Computed values

compound	symmetry	case	theory	remark	ΔE_f [eV]
hexagonal Sn₂RhHf₆	P-62m	neutral Sn_Hf defect (13-fold site), pure-element reservoirs, 27-atom supercell	BLYP	doubtful: it includes the strain energy of another functional's geometry	1.5
tetragonal Mn₂YGe₂	I4/mmm	neutral V_Y defect, pure-element reservoirs, 25-atom supercell	GGA-PBEsol	-	4.4
CuIn2	I41/acd	neutral In vacancy (11-fold site), 24-atom cell, Cu-rich	PET-OMat-S (machine-learned potential)	-	0.8
orthorhombic AuScBaS₃	Cmcm	neutral Au_S defect (3-fold site), pure-element reservoirs, 36-atom supercell	mBEEF	doubtful: it includes the strain energy of another functional's geometry	3.1